Calculated properties

1. Al2B3N5 (R3m): r2SCAN meta-GGA lowest optical phonon at the zone centre (negative if imaginary) 151.2 cm⁻¹, mean lattice thermal conductivity at 300 K 71.77 W/(m K), lattice thermal conductivity across the c axis at 300 K 86.65 W/(m K), mean lattice thermal conductivity at 300 K with a single isotope of each element 74.37 W/(m K)
2. CaRu2BGe2 (P4/mmm, no. 123): DFT (PBEsol) lowest optical phonon at the zone centre (negative if imaginary) 32.22 cm⁻¹, resistivity from phonons at 300 K (in the basal plane) 44.03 μΩ cm, resistivity from phonons at 300 K (along c) 34.37 μΩ cm, electron-phonon coupling constant λ 0.532, electrons' mean free path at 300 K 4.957 nm
3. Nb2MoZn (P4/mmm): PET-OMat-S (machine-learned potential) lowest optical phonon at the zone centre (negative if imaginary) 126.0 cm⁻¹
4. Zn2Si (P-3m1, no. 164): DFT (PBEsol) lowest optical phonon at the zone centre (negative if imaginary) 50.70 cm⁻¹
5. SrCaO4 (C2): r2SCAN+D3(BJ)-ATM lowest optical phonon at the zone centre (negative if imaginary) 133.3 cm⁻¹, mean electronic relative permittivity 3.150, long-wavelength refractive index (mean over directions) 1.775
6. Zn2Ge2P3Sb (C2, no. 5), [010] axis strained uniaxially by -1.2%: r2SCAN meta-GGA lowest optical phonon at the zone centre (negative if imaginary) 82.20 cm⁻¹
7. Zn3Al2S5Se (R3, no. 146), (0001)-plane biaxial strain: -1.5%, cell clamped out of plane: r2SCAN meta-GGA lowest optical phonon at the zone centre (negative if imaginary) 78.56 cm⁻¹, mean electronic relative permittivity 5.142, long-wavelength refractive index (mean over directions) 2.268, birefringence (extraordinary less ordinary index) 0.027
8. Ga4TeSe2S (Pm, no. 6): r2SCAN+D3(BJ) (remark: doubtful) lowest optical phonon at the zone centre (negative if imaginary) 56.88 cm⁻¹